Simulation summary

## hexagonal NbSi2 [No. 180], vacancy-mediated migration of molybdenum, on Nb's site, paired with a vacancy of Nb
RPBE on r2SCAN geometries results
remark: the same calculation in r2SCAN missed its lab check; an upper bound
activation energy of diffusion at a fixed vacancy concentration: 4.71 eV

## hexagonal Ti3SiC2 [No. 194], vacancy-mediated migration of gallium, on Si's site, paired with a vacancy of Si
optB86b-vdW on r2SCAN geometries results
remark: the same calculation in r2SCAN missed its lab check
activation energy of diffusion at a fixed vacancy concentration: 0.90 eV